First-principles data

| compound | symmetry | theory | product of λ and the phonons' mean square energy [meV²] | logarithmic mean energy of the phonons that couple in r2SCAN, with any correction for spin-orbit coupling [meV] |
|---|---|---|---|---|
| TiAl3 | I4/mmm | DFT-r2SCAN | 158 | 30.5 |
| MnP-type PdGe | Pnma | DFT-r2SCAN | 75 | 13.1 |